crystal & space group & theory & result \\
\hline
Hf$_6$P$_2$S & C2/m, #12 & r2SCAN meta-GGA & interband contribution to ε$_2$ at 3 eV 14; interband contribution to ε$_2$ at 5 eV 8.8 \\
Fr$_2$ZnFeC$_6$N$_6$ & Fm$\bar{3}$m, #225 & r2SCAN meta-GGA & average QTAIM atomic volume of Fr 42.5 Å³; average QTAIM atomic volume of Zn 8.8 Å³; average QTAIM atomic volume of Fe 7.8 Å³; average QTAIM atomic volume of C 10.0 Å³; average QTAIM atomic volume of N 19.5 Å³ \\